Relaxed structures from a DFT study of interstitial H near the interface of amorphous Al2O3 on bixbyite In2O3(001)

They can include metastable forms and reference structures, such as a clean host or a free molecule. Learned potentials proposed many of the starting structures, and made any amorphous part.

A periodic cell (Al44HIn48O138, charge -1), relaxed in r2SCAN:
231
Lattice="10.1571 0 0 0 10.1571 0 0 0 26.5713" pbc="T T T"
O 5.937 3.818 0.165
O 2.063 4.466 0.168
O 3.854 9.417 0.27
H 5.487 3.325 0.881
In 2.622 7.808 1.036
In 0.22 9.878 1.048
In 0.122 4.917 1.088
In 7.923 2.591 1.165
In 2.653 2.731 1.248
In 7.679 7.75 1.183
In 5.242 0.501 1.27
In 5.258 5.6 1.314
O 9.332 1.24 2.113
O 1.185 6.441 2.109
O 6.313 9.074 2.143
O 4.196 4.034 2.204
O 8.692 4.124 2.446
O 3.957 6.851 2.401
O 1.698 9.207 2.408
O 3.642 1.315 2.534
O 6.793 6.337 2.519
O 9.095 8.684 2.47
O 6.471 1.745 2.597
O 1.323 3.658 2.62
In 7.812 0.114 3.364
In 2.638 5.235 3.358
In 9.968 2.683 3.722
In 0.459 7.762 3.681
In 5.525 7.78 3.738
In 4.901 2.676 3.788
In 2.651 0.154 4.032
In 7.773 5.211 4.072
O 1.344 1.716 4.835
O 6.431 3.668 4.841
O 9.081 6.805 4.806
O 3.983 8.733 4.789
O 8.732 1.27 4.88
O 3.638 4.129 4.909
O 1.7 6.358 4.884
O 6.782 9.196 4.886
O 1.231 9.108 5.219
O 4.087 1.338 5.287
O 9.197 4.028 5.257
O 6.313 6.429 5.25
In 0.139 0.486 6.246
In 0.139 5.578 6.247
In 2.656 7.773 6.245
In 7.748 7.768 6.245
In 5.21 9.97 6.249
In 2.674 2.698 6.259
In 7.761 2.689 6.258
In 5.208 4.897 6.264
O 6.323 1.357 7.207
O 1.25 4.038 7.221
O 4.085 6.434 7.213
O 9.179 9.105 7.207
O 1.705 1.264 7.595
O 6.785 4.12 7.574
O 8.723 6.345 7.572
O 6.401 8.742 7.649
O 3.628 9.199 7.57
O 9.102 1.716 7.656
O 4.013 3.658 7.691
O 1.327 6.808 7.67
In 7.747 0.15 8.429
In 2.668 5.232 8.457
In 0.488 2.684 8.779
In 5.558 2.692 8.798
In 4.856 7.78 8.773
In 9.941 7.771 8.792
In 2.662 0.148 9.128
In 7.757 5.234 9.11
O 4.004 1.711 9.941
O 9.103 3.644 9.877
O 6.409 6.816 9.861
O 1.32 8.742 9.921
O 6.783 1.261 9.96
O 1.706 4.103 10
O 3.628 6.365 9.985
O 8.712 9.199 9.972
O 6.364 4.048 10.323
O 4.084 9.133 10.342
O 1.231 1.34 10.377
O 9.174 6.419 10.353
In 5.195 0.509 11.337
In 7.785 2.686 11.289
In 0.122 4.854 11.304
In 5.243 5.59 11.287
In 2.678 7.805 11.317
In 7.718 7.777 11.307
In 0.11 9.971 11.342
In 2.667 2.647 11.353
O 4.132 4.008 12.161
O 1.223 6.407 12.309
O 6.272 9.111 12.273
O 9.166 1.339 12.412
O 6.422 1.8 12.632
O 6.785 6.343 12.633
O 8.749 4.093 12.653
O 4.022 6.853 12.706
O 9.086 8.74 12.686
O 1.677 9.155 12.706
O 1.344 3.614 12.76
O 3.619 1.271 12.85
In 2.716 5.24 13.336
In 7.651 0.104 13.478
In 4.916 2.718 13.841
In 0.397 7.682 13.807
In 9.997 2.687 13.929
In 5.514 7.716 13.955
In 7.851 5.28 14.158
In 2.599 0.025 14.304
O 3.763 4.193 14.789
O 8.916 6.934 14.899
O 6.984 8.914 14.936
O 4.187 9.009 15.041
O 5.842 1.21 15.134
O 1.087 1.364 15.093
O 6.664 3.592 15.072
O 8.691 1.102 15.238
O 2.032 6.234 15.164
O 6.113 6.159 15.318
O 9.287 4.092 15.351
O 1.127 8.842 15.48
Al 7.258 2.032 15.745
Al 7.992 8.004 15.995
Al 4.861 0.116 16.095
Al 10.149 0.132 16.1
Al 3.005 4.879 16.22
O 3.4 1.126 16.263
Al 6.019 4.737 16.306
O 1.559 3.822 16.469
Al 1.633 7.294 16.587
Al 1.974 2.041 16.735
Al 10.13 4.707 16.746
O 9.164 9.004 16.939
O 4.587 4.103 17.135
O 0.101 6.444 17.2
O 0.705 0.996 17.531
O 7.21 2.166 17.48
O 7.411 4.87 17.468
O 2.834 6.143 17.489
O 7.123 7.573 17.473
O 5.806 9.992 17.535
O 1.467 8.361 18.085
O 9.666 3.816 18.292
Al 9.862 7.982 18.337
O 2.507 2.774 18.505
Al 7.909 3.417 18.543
Al 7.473 6.253 18.557
Al 5.98 8.421 18.608
Al 6.609 0.937 18.671
Al 4.198 3.329 18.675
O 4.288 8.29 18.749
Al 0.845 0.558 19.241
Al 2.936 5.865 19.209
Al 1.007 3.472 19.251
Al 2.744 8.633 19.269
O 5.066 1.901 19.427
O 8.904 6.836 19.5
O 6.221 6.777 19.645
O 9.819 9.395 19.615
O 6.964 9.597 19.634
O 2.528 0.17 19.721
O 4.228 4.779 19.689
O 7.856 1.87 19.826
O 6.768 4.08 19.756
O 1.507 5.011 19.899
O 0.395 2.036 20.117
O 2.497 7.209 20.325
Al 4.013 0.895 20.723
Al 5.772 5.392 20.703
Al 8.392 9.586 20.676
Al 6.412 2.642 20.894
Al 9.137 2.226 21.313
Al 8.568 6.613 21.292
Al 1.63 6.09 21.521
O 5.663 1.14 21.659
O 3.075 1.936 21.835
O 7.279 5.591 21.847
O 7.962 8.249 21.788
O 3.774 9.499 21.793
O 9.125 0.506 21.917
O 5.424 3.86 21.921
O 4.54 6.173 21.89
O 10.072 6.059 22.038
O 7.706 2.868 22.103
O 0.03 3.387 22.191
O 2.335 4.581 22.342
Al 3.947 7.792 22.289
Al 1.672 2.834 22.601
Al 4.057 4.628 22.682
O 2.344 7.275 22.804
Al 2.968 0.382 23.042
Al 7.018 4.186 23.115
O 1.328 1.105 23.227
Al 7.035 8.343 23.308
Al 10.039 0.145 23.405
Al 5.866 1.179 23.395
Al 10.079 4.803 23.439
O 5.303 7.947 23.578
O 0.113 8.658 23.934
O 7.007 10.031 23.947
O 4.243 1.036 24.146
O 6.277 2.701 24.183
O 8.473 4.663 24.171
O 6.067 5.355 24.32
O 1.159 3.503 24.366
O 3.789 4.11 24.42
O 8.004 7.393 24.397
Al 1.781 7.805 24.424
O 2.665 9.378 24.406
O 0.823 6.043 24.58
O 9.349 1.119 24.764
Al 5.04 6.731 24.879
Al 2.263 4.975 25.087
Al 7.596 5.862 25.194
Al 4.973 3.061 25.283
O 3.307 6.616 25.296
Al 7.91 0.317 25.424
Al 9.558 7.733 25.358
Al 0.376 2.3 25.452
Al 3.227 0.418 25.658
O 1.021 8.13 26.227
O 1.568 1.222 26.337
O 6.13 6.796 26.327
O 8.681 9.115 26.292
O 4.115 1.953 26.421
O 8.847 6.332 26.51
O 6.917 1.12 26.562
O 9.556 3.23 26.558

A periodic cell (Al44HIn48O138, charge +1), relaxed in HSE06:
231
Lattice="10.1571 0 0 0 10.1571 0 0 0 26.5713" pbc="T T T"
O 6.936 1.127 0.048
O 6.495 3.94 0.222
O 1.952 4.539 0.18
O 3.844 9.414 0.309
In 2.646 7.716 0.908
In 0.1 4.97 0.998
In 7.954 2.681 1.078
In 7.587 7.736 1.121
In 0.227 9.798 1.065
In 5.23 0.497 1.213
In 2.715 2.825 1.15
In 5.314 5.401 1.199
O 9.321 1.205 2.094
O 1.182 6.414 2.125
O 6.33 9.145 2.146
O 4.168 4.03 2.238
O 3.996 6.775 2.288
O 1.722 9.14 2.413
O 3.73 1.304 2.535
O 8.772 4.122 2.463
O 6.764 6.339 2.497
O 9.085 8.607 2.452
O 1.407 3.596 2.642
O 6.648 1.818 2.796
In 2.628 5.248 3.294
In 7.914 0.02 3.354
H 6.948 2.443 3.495
In 10.008 2.672 3.671
In 0.492 7.735 3.653
In 5.509 7.739 3.656
In 4.725 2.712 3.813
In 2.656 0.128 3.986
In 7.798 5.229 4.027
O 6.449 3.593 4.72
O 4.01 8.713 4.747
O 1.355 1.695 4.828
O 9.1 6.801 4.796
O 6.793 9.15 4.844
O 8.753 1.268 4.85
O 3.619 4.162 4.94
O 1.723 6.352 4.869
O 9.192 4.028 5.238
O 6.317 6.391 5.21
O 1.248 9.104 5.202
O 4.054 1.321 5.293
In 0.153 0.489 6.231
In 7.782 2.694 6.238
In 0.145 5.581 6.226
In 2.666 7.775 6.223
In 7.746 7.758 6.22
In 5.224 9.957 6.208
In 2.653 2.698 6.272
In 5.207 4.905 6.252
O 6.335 1.36 7.159
O 1.25 4.05 7.215
O 4.09 6.444 7.197
O 9.172 9.117 7.165
O 6.787 4.13 7.52
O 8.725 6.356 7.548
O 3.635 9.21 7.535
O 1.696 1.278 7.592
O 9.113 1.728 7.631
O 1.324 6.816 7.635
O 6.4 8.749 7.608
O 4.018 3.67 7.67
In 7.745 0.167 8.4
In 2.672 5.256 8.447
In 0.481 2.709 8.783
In 5.566 2.708 8.775
In 4.854 7.806 8.759
In 9.947 7.794 8.765
In 2.674 0.174 9.114
In 7.759 5.26 9.091
O 6.412 6.84 9.829
O 6.789 1.305 9.919
O 4.008 1.748 9.927
O 9.105 3.686 9.866
O 1.325 8.772 9.882
O 8.723 9.224 9.921
O 1.698 4.142 9.982
O 3.629 6.404 9.96
O 6.36 4.085 10.28
O 9.188 6.448 10.319
O 4.083 9.171 10.309
O 1.25 1.38 10.353
In 5.19 0.556 11.321
In 2.675 2.708 11.35
In 7.782 2.739 11.277
In 0.138 4.908 11.311
In 5.25 5.632 11.283
In 2.678 7.844 11.306
In 7.723 7.812 11.277
In 0.114 10.018 11.301
O 4.129 4.071 12.168
O 6.29 9.168 12.212
O 1.236 6.457 12.349
O 9.175 1.401 12.367
O 6.413 1.844 12.607
O 8.758 4.148 12.643
O 6.802 6.39 12.599
O 9.094 8.794 12.626
O 1.679 9.224 12.649
O 4.029 6.905 12.68
O 3.618 1.348 12.841
O 1.362 3.684 12.756
In 7.674 0.167 13.414
In 2.737 5.305 13.397
In 4.927 2.784 13.834
In 0.396 7.781 13.793
In 9.991 2.765 13.924
In 5.511 7.782 13.924
In 7.886 5.345 14.159
In 2.547 0.107 14.272
O 3.89 4.335 14.824
O 8.931 7.013 14.874
O 6.981 8.993 14.851
O 4.165 9.117 14.976
O 1.063 1.458 15.09
O 6.732 3.617 15.062
O 8.678 1.161 15.186
O 5.805 1.313 15.172
O 6.132 6.195 15.254
O 2.132 6.315 15.25
O 9.369 4.197 15.357
O 1.106 8.95 15.418
Al 7.263 2.05 15.777
Al 7.991 8.106 15.92
Al 4.77 0.226 16.052
Al 10.141 0.212 16.09
Al 6.002 4.762 16.224
O 3.338 1.228 16.281
Al 3.094 4.991 16.295
O 1.643 3.929 16.448
Al 0.083 4.809 16.749
Al 1.713 7.35 16.665
Al 1.909 2.141 16.753
O 9.127 9.088 16.897
O 4.637 4.12 17.154
O 0.172 6.538 17.235
O 7.037 7.663 17.335
O 7.453 4.91 17.368
O 0.616 1.12 17.537
O 7.331 2.124 17.545
O 5.634 10.018 17.513
O 3.03 6.258 17.598
O 1.434 8.577 17.983
Al 9.835 8.148 18.318
Al 8.01 3.536 18.41
O 9.785 3.995 18.368
Al 7.454 6.343 18.373
O 2.419 2.827 18.523
Al 5.866 8.463 18.458
Al 4.141 3.248 18.594
Al 6.526 0.898 18.699
O 4.187 8.235 18.93
O 5.945 6.521 19.23
Al 0.728 0.726 19.273
Al 3.798 6.434 19.293
Al 2.578 8.77 19.285
O 4.999 1.849 19.384
O 8.765 6.988 19.412
Al 1.087 3.601 19.464
O 6.825 9.454 19.553
O 9.725 9.535 19.61
O 6.908 3.943 19.706
O 4.204 4.599 19.711
O 2.422 0.289 19.777
O 7.696 1.477 20.033
O 2.204 7.269 20.11
O 0.265 2.191 20.2
O 1.812 4.73 20.623
Al 5.898 5.302 20.596
Al 8.215 9.885 20.642
Al 3.93 1.028 20.766
Al 6.49 2.589 20.912
O 4.376 6.363 21.193
Al 8.496 6.846 21.219
Al 1.561 6.324 21.434
O 3.088 2.442 21.534
Al 3.619 4.238 21.486
Al 9.3 2.299 21.627
O 5.543 1.236 21.736
O 7.254 5.738 21.687
O 5.438 3.951 21.788
O 7.843 8.427 21.784
O 3.734 9.504 21.77
O 10.001 6.194 21.93
O 9.141 0.562 22.033
O 7.777 3.001 22.09
Al 3.997 7.741 22.207
O 0.205 3.41 22.574
O 2.356 7.317 22.738
Al 1.889 2.826 22.908
O 1.457 0.956 22.958
Al 6.913 4.258 23.065
O 2.792 4.488 23.063
Al 2.915 0.01 23.174
Al 9.952 5.007 23.342
Al 6.912 8.34 23.337
Al 10.132 0.068 23.401
Al 5.699 1.207 23.479
O 5.207 7.762 23.516
O 0.11 8.561 23.936
O 6.861 10.046 24.017
O 4.076 0.928 24.121
O 8.423 4.736 24.107
O 6.168 2.728 24.194
O 6.109 5.397 24.167
O 7.943 7.434 24.415
O 0.877 5.863 24.485
Al 1.75 7.646 24.457
O 2.505 9.297 24.597
O 1.705 3.019 24.684
O 9.46 1.021 24.805
Al 4.847 6.375 24.905
Al 2.414 4.797 25.008
Al 7.505 5.86 25.197
O 3.141 6.786 25.348
Al 7.892 0.337 25.409
Al 9.454 7.794 25.383
Al 0.469 2.185 25.583
Al 5.313 3.239 25.637
O 4.205 4.612 25.557
Al 3.196 0.421 25.718
O 6.062 6.74 26.287
O 0.88 8.063 26.312
O 8.605 9.137 26.326
O 4.23 1.954 26.445
O 9.615 3.209 26.533
O 8.801 6.345 26.499
O 1.585 1.104 26.55

A periodic cell (Al44HIn48O138, net moment 1 μB), relaxed in HSE06:
231
Lattice="10.1571 0 0 0 10.1571 0 0 0 26.5713" pbc="T T T"
O 6.469 4.022 0.121
O 1.942 4.497 0.245
O 3.873 9.499 0.357
In 2.689 7.784 0.951
In 7.882 2.7 1.105
In 0.093 4.97 1.073
In 7.613 7.784 1.139
In 0.217 9.846 1.076
In 5.289 0.588 1.248
In 2.702 2.796 1.236
In 5.389 5.433 1.298
O 9.312 1.256 2.099
O 1.205 6.443 2.139
O 6.317 9.117 2.132
O 4.161 4.057 2.228
O 4.021 6.803 2.334
O 1.721 9.178 2.414
O 8.767 4.152 2.481
O 6.821 6.398 2.537
O 9.083 8.681 2.474
O 3.661 1.354 2.553
O 6.495 1.729 2.638
H 6.547 3.929 2.632
O 1.371 3.641 2.682
In 7.831 0.133 3.332
In 2.651 5.257 3.317
In 0.485 7.769 3.65
In 9.984 2.683 3.688
In 5.526 7.785 3.672
In 4.898 2.693 3.773
In 2.666 0.164 3.996
In 7.795 5.241 4.071
O 1.352 1.71 4.84
O 9.112 6.82 4.808
O 4.009 8.738 4.762
O 8.752 1.283 4.87
O 6.435 3.675 4.865
O 3.658 4.148 4.913
O 1.73 6.369 4.88
O 6.793 9.2 4.859
O 6.322 6.442 5.236
O 1.256 9.12 5.207
O 4.096 1.343 5.283
O 9.202 4.045 5.26
In 0.158 0.503 6.227
In 2.686 2.715 6.234
In 7.783 2.701 6.244
In 0.159 5.596 6.226
In 2.674 7.787 6.218
In 7.756 7.788 6.215
In 5.23 9.977 6.214
In 5.22 4.91 6.253
O 6.343 1.367 7.189
O 1.269 4.059 7.208
O 4.096 6.449 7.201
O 9.183 9.129 7.177
O 3.643 9.213 7.546
O 1.718 1.292 7.588
O 9.121 1.732 7.643
O 6.8 4.132 7.569
O 8.733 6.371 7.555
O 1.336 6.826 7.645
O 6.409 8.76 7.623
O 4.026 3.675 7.679
In 7.754 0.174 8.406
In 2.681 5.254 8.438
In 0.5 2.712 8.768
In 5.574 2.714 8.782
In 4.862 7.804 8.754
In 9.95 7.794 8.762
In 2.679 0.174 9.109
In 7.771 5.257 9.097
O 6.413 6.833 9.834
O 6.793 1.296 9.941
O 4.018 1.74 9.932
O 9.117 3.673 9.87
O 1.328 8.769 9.888
O 8.725 9.22 9.929
O 1.71 4.137 9.981
O 3.634 6.397 9.962
O 6.37 4.077 10.305
O 9.193 6.443 10.327
O 4.085 9.163 10.316
O 1.254 1.372 10.355
In 5.195 0.543 11.326
In 2.681 2.693 11.346
In 7.781 2.724 11.282
In 0.139 4.889 11.302
In 5.247 5.617 11.279
In 2.682 7.832 11.302
In 7.724 7.803 11.274
In 0.119 10.009 11.301
O 4.133 4.05 12.166
O 6.291 9.15 12.222
O 1.235 6.438 12.347
O 9.173 1.38 12.374
O 6.418 1.822 12.634
O 8.753 4.13 12.634
O 6.798 6.379 12.597
O 9.094 8.783 12.627
O 1.354 3.66 12.744
O 4.028 6.883 12.68
O 1.678 9.2 12.657
O 3.621 1.316 12.841
In 7.673 0.139 13.428
In 2.736 5.279 13.382
In 0.388 7.758 13.786
In 4.918 2.738 13.857
In 9.992 2.736 13.911
In 5.519 7.752 13.924
In 7.869 5.317 14.144
In 2.564 0.065 14.279
O 3.817 4.249 14.808
O 8.915 6.991 14.852
O 6.985 8.961 14.872
O 4.169 9.055 14.979
O 1.056 1.409 15.069
O 6.715 3.575 15.085
O 8.674 1.128 15.198
O 5.797 1.251 15.208
O 6.114 6.149 15.243
O 2.142 6.28 15.248
O 9.339 4.166 15.323
O 1.103 8.9 15.431
Al 7.25 2.006 15.787
Al 7.999 8.072 15.942
Al 4.779 0.137 16.085
Al 10.139 0.173 16.084
O 3.336 1.156 16.246
Al 6.025 4.745 16.25
Al 3.05 4.927 16.28
O 1.596 3.863 16.412
Al 1.915 2.085 16.717
Al 0.05 4.77 16.712
Al 1.665 7.292 16.664
O 9.139 9.06 16.914
O 4.628 4.099 17.117
O 0.103 6.5 17.186
O 7.457 4.88 17.391
O 7.064 7.607 17.356
O 0.638 1.071 17.523
O 7.301 2.062 17.556
O 2.844 6.117 17.637
O 5.571 9.898 17.584
O 1.46 8.492 18.022
O 9.759 3.935 18.308
Al 7.994 3.477 18.407
Al 7.591 6.324 18.399
Al 9.861 8.14 18.354
O 2.453 2.774 18.459
Al 4.17 3.205 18.557
Al 5.854 8.298 18.576
Al 6.508 0.816 18.716
O 4.142 7.991 18.973
Al 0.762 0.705 19.263
Al 1.096 3.589 19.34
Al 2.6 8.711 19.348
O 5.01 1.817 19.378
Al 3.352 6.218 19.393
O 6.213 6.597 19.399
O 8.902 6.957 19.445
O 6.82 9.411 19.595
O 9.74 9.54 19.6
O 6.933 3.909 19.72
O 4.288 4.569 19.654
O 2.459 0.262 19.761
O 7.717 1.446 20.044
O 0.302 2.193 20.155
O 1.881 4.882 20.239
O 2.115 7.326 20.305
Al 5.944 5.317 20.592
Al 8.239 9.835 20.654
Al 3.931 1.02 20.772
Al 6.487 2.572 20.915
O 4.287 6.264 21.213
Al 8.568 6.787 21.249
Al 3.691 4.25 21.412
Al 9.257 2.267 21.546
O 3.1 2.484 21.505
Al 1.669 6.166 21.637
O 5.532 1.232 21.733
O 7.311 5.68 21.73
O 5.449 3.952 21.784
O 7.9 8.374 21.797
O 3.741 9.504 21.778
O 9.181 0.539 22.011
O 10.057 6.123 21.993
O 7.758 2.951 22.105
Al 3.99 7.723 22.194
O 0.143 3.394 22.483
O 2.486 4.68 22.676
Al 1.821 2.864 22.798
O 1.499 0.981 22.943
O 2.406 7.355 22.867
Al 6.945 4.249 23.081
Al 2.943 0.008 23.205
Al 6.945 8.306 23.341
Al 0.012 0.091 23.4
Al 9.967 4.96 23.391
Al 5.735 1.201 23.476
O 5.227 7.743 23.483
O 0.122 8.589 23.961
O 6.905 10.036 23.981
O 4.117 0.932 24.127
O 6.167 2.742 24.164
O 8.441 4.697 24.161
O 6.133 5.401 24.174
O 7.953 7.406 24.446
Al 1.769 7.716 24.546
O 1.644 3.161 24.578
O 0.867 5.882 24.552
O 2.506 9.366 24.66
O 9.497 1.068 24.78
Al 4.835 6.357 24.901
Al 2.321 4.867 25.137
O 4.098 4.595 25.267
Al 7.499 5.823 25.255
Al 7.932 0.365 25.375
Al 9.461 7.796 25.4
O 3.146 6.83 25.466
Al 0.472 2.268 25.572
Al 5.263 3.291 25.564
Al 3.235 0.491 25.751
O 6.028 6.723 26.302
O 0.889 8.091 26.333
O 8.626 9.169 26.316
O 4.223 2.026 26.435
O 1.595 1.19 26.53
O 6.956 1.176 26.529
O 8.8 6.363 26.543
O 9.589 3.236 26.558

A periodic cell (Al44HIn48O138, charge -1), relaxed in HSE06:
231
Lattice="10.1571 0 0 0 10.1571 0 0 0 26.5713" pbc="T T T"
O 7.015 1.121 0.046
O 9.655 3.224 0.049
O 6.748 4.211 0.036
O 8.878 6.315 0.051
O 2.019 4.516 0.17
O 3.881 9.538 0.29
In 2.708 7.83 0.979
In 0.215 9.844 1.032
In 7.899 2.733 1.086
In 0.156 4.937 1.105
In 5.296 0.645 1.21
In 2.807 2.844 1.182
In 7.64 7.785 1.157
In 5.376 5.444 1.263
O 9.355 1.242 2.087
O 1.243 6.451 2.137
O 6.317 9.149 2.144
O 4.24 4.068 2.346
O 4.021 6.844 2.349
O 1.722 9.212 2.398
O 3.682 1.355 2.535
O 8.778 4.13 2.513
O 6.809 6.359 2.543
O 9.095 8.684 2.486
O 6.524 1.793 2.626
O 1.416 3.656 2.631
In 7.828 0.16 3.302
In 2.696 5.26 3.336
In 0.494 7.772 3.64
In 10.013 2.686 3.656
In 5.544 7.793 3.66
In 4.936 2.684 3.787
In 2.682 0.177 3.98
In 7.806 5.229 4.061
O 1.367 1.72 4.829
O 9.127 6.814 4.805
O 4.021 8.743 4.764
O 8.767 1.287 4.854
O 6.457 3.695 4.852
O 1.74 6.372 4.879
O 6.812 9.21 4.859
O 3.659 4.152 4.963
O 6.333 6.452 5.245
O 1.271 9.124 5.195
O 4.11 1.341 5.283
O 9.228 4.039 5.265
In 0.162 0.502 6.205
In 2.699 2.711 6.241
In 7.798 2.701 6.225
In 0.17 5.592 6.223
In 2.685 7.786 6.212
In 7.769 7.787 6.203
In 5.244 9.969 6.208
In 5.236 4.911 6.253
O 6.357 1.362 7.178
O 1.276 4.053 7.216
O 4.103 6.444 7.205
O 9.199 9.123 7.175
O 3.653 9.205 7.547
O 1.725 1.279 7.582
O 9.13 1.722 7.631
O 6.81 4.121 7.564
O 8.74 6.366 7.555
O 1.345 6.822 7.644
O 6.42 8.753 7.625
O 4.038 3.667 7.697
In 7.769 0.162 8.4
In 2.687 5.241 8.439
In 0.507 2.693 8.761
In 5.583 2.696 8.777
In 4.872 7.792 8.752
In 9.953 7.779 8.765
In 2.679 0.154 9.107
In 7.774 5.243 9.091
O 6.417 6.82 9.84
O 6.8 1.274 9.93
O 4.023 1.71 9.925
O 9.117 3.646 9.862
O 1.332 8.75 9.896
O 8.729 9.2 9.936
O 1.713 4.11 9.978
O 3.641 6.38 9.961
O 6.378 4.059 10.3
O 9.186 6.419 10.324
O 4.091 9.14 10.317
O 1.248 1.341 10.354
In 5.205 0.517 11.324
In 2.679 2.655 11.338
In 7.788 2.695 11.281
In 0.128 4.853 11.293
In 5.25 5.594 11.273
In 2.688 7.812 11.303
In 7.728 7.78 11.289
In 0.122 9.975 11.326
O 4.13 4.021 12.144
O 6.296 9.126 12.239
O 1.232 6.408 12.291
O 9.166 1.339 12.391
O 6.418 1.803 12.61
O 8.75 4.1 12.63
O 6.789 6.346 12.606
O 9.101 8.74 12.647
O 1.34 3.613 12.731
O 4.028 6.853 12.683
O 1.685 9.156 12.683
O 3.62 1.278 12.828
In 2.717 5.244 13.334
In 7.658 0.1 13.471
In 4.911 2.705 13.842
In 0.396 7.679 13.794
In 10 2.683 13.923
In 5.521 7.707 13.948
In 7.844 5.27 14.152
In 2.595 0.021 14.3
O 3.749 4.181 14.772
O 8.907 6.931 14.857
O 6.997 8.889 14.906
O 4.2 9.02 14.998
O 5.831 1.198 15.123
O 1.064 1.338 15.072
O 6.653 3.575 15.067
O 2.012 6.219 15.148
O 8.672 1.095 15.219
O 9.281 4.087 15.319
O 6.114 6.131 15.287
O 1.117 8.823 15.456
Al 7.241 2.015 15.755
Al 7.989 7.98 15.992
Al 4.851 0.107 16.094
Al 10.146 0.108 16.098
O 3.377 1.107 16.223
Al 2.983 4.848 16.218
Al 6.007 4.723 16.306
O 1.536 3.792 16.44
Al 1.592 7.258 16.593
Al 1.964 2.021 16.749
Al 10.105 4.678 16.742
O 9.157 8.984 16.923
O 4.566 4.085 17.123
O 0.056 6.42 17.183
O 0.702 0.965 17.526
O 7.183 2.149 17.487
O 7.39 4.858 17.467
O 2.792 6.112 17.476
O 7.111 7.56 17.47
O 5.787 9.987 17.54
O 1.433 8.336 18.079
O 9.637 3.779 18.267
Al 9.83 7.975 18.355
O 2.485 2.76 18.484
Al 7.878 3.397 18.559
Al 7.455 6.238 18.568
Al 5.952 8.403 18.62
Al 6.577 0.929 18.701
Al 4.177 3.323 18.685
O 4.255 8.269 18.72
Al 0.974 3.448 19.246
Al 2.882 5.846 19.206
Al 0.819 0.536 19.253
Al 2.719 8.612 19.274
O 5.035 1.889 19.447
O 8.874 6.832 19.52
O 6.199 6.772 19.638
O 9.775 9.386 19.622
O 2.499 0.144 19.731
O 4.195 4.781 19.672
O 6.935 9.584 19.655
O 7.814 1.87 19.838
O 6.746 4.085 19.758
O 1.453 4.994 19.86
O 0.353 2.02 20.106
O 2.424 7.189 20.306
Al 5.745 5.399 20.714
Al 8.357 9.564 20.721
Al 4.002 0.885 20.773
Al 6.378 2.649 20.924
Al 9.113 2.214 21.339
Al 8.536 6.611 21.331
Al 1.599 6.092 21.529
O 5.629 1.17 21.722
O 3.032 1.918 21.842
O 3.749 9.482 21.818
O 9.114 0.495 21.943
O 5.391 3.887 21.909
O 7.242 5.592 21.87
O 4.513 6.202 21.865
O 7.938 8.239 21.855
O 7.681 2.873 22.114
O 10.047 6.05 22.057
O 0.003 3.377 22.196
O 2.304 4.572 22.263
Al 3.953 7.796 22.376
Al 1.653 2.852 22.612
Al 4.012 4.659 22.655
O 2.334 7.26 22.835
Al 2.935 0.381 23.062
Al 6.999 4.189 23.137
O 1.303 1.127 23.256
Al 10.033 0.143 23.446
Al 7.046 8.292 23.428
Al 5.819 1.239 23.487
Al 10.033 4.796 23.464
O 5.295 7.91 23.648
O 0.071 8.646 23.973
O 6.993 10.031 24.006
O 4.208 0.987 24.156
O 6.223 2.781 24.22
O 8.44 4.635 24.2
O 1.131 3.558 24.357
O 3.72 4.217 24.355
O 5.969 5.306 24.424
O 2.61 9.406 24.44
O 7.963 7.257 24.495
Al 1.759 7.837 24.454
O 0.77 6.093 24.629
O 9.392 1.11 24.832
Al 5.013 6.747 24.998
Al 2.253 5.033 25.099
Al 5.206 3.622 25.426
Al 7.53 5.636 25.445
O 3.236 6.758 25.375
Al 9.539 7.626 25.368
Al 7.942 0.304 25.452
Al 0.433 2.325 25.472
Al 3.265 0.498 25.64
O 1.686 1.312 26.337
O 1.003 8.173 26.299
O 8.687 9.083 26.31
O 4.335 2.197 26.429
H 4.382 4.856 26.429
O 6.122 6.93 26.394
